Calculated properties

Q: What does RPBE//r²SCAN+rVV10 give for the reaction O-H* + WCl6 → O-WCl5* + HCl (first ligand exchange) on SiO2(101) (α-cristobalite, 4.9 single silanols/nm²) (1.63 nm² surface cell) (remark: r2SCAN+rVV10 missed its lab check on barriers; a lower path may exist)?
A: The activation barrier (from the adsorbed state) is 1.22 eV, the transition-state energy (relative to the separated reactants) is 1.52 eV, the reverse barrier (from the adsorbed products) is 1.19 eV and the overall barrier (largest rise from any state to a later one, desorption included) is 1.52 eV.

Q: What does PBEsol on HSE06 geometries give for a pair made of a substitutional silicon impurity at the aluminum site and a substitutional titanium impurity at the aluminum site (SiAl–TiAl) in wurtzite aluminum nitride (P63mc, no. 186) (charge +1, spin 1/2, about C1 symmetry, nucleus: Al with 4 N at 1.88 to 1.90 Å, 3.02 Å from the atom with the most spin) (remark: the sign means little, as η is near 1)?
A: The quadrupole coupling eQVzz/h of ²⁷Al is 2.73 MHz.

Task: estimate the r²SCAN ΔSCF on r²SCAN+rVV10 geometries result for a C atom (bonded to 3 H and C; one of 3 alike) of intact adsorbed tBuOH on bare Mo(110) slab (surface concentration Γ = 0.89 nm⁻²) (remark: its lab check passed, but had no case like this).
Answer: core-level C 1s binding energy (from the Fermi level, calibrated to one measured line) 284.94 eV

Task: estimate the HSE06 ΔSCF on r²SCAN+rVV10 geometries result for a C atom (in C2H3O2; bonded to 2 O and C) of reacted acetic acid (split into C2H3O2 (on In) and H (on O)) on hydroxylated bixbyite In2O3(111), with 3.4 bridging OH per nm² (coverage 0.56 per nm²) (remark: other products may be lower; less sure, as electrons probably drifted into a level that the hole pulls down).
Answer: core-level C 1s binding energy (from the vacuum level of the adsorbate-free surface, calibrated to one measured line) 293.35 eV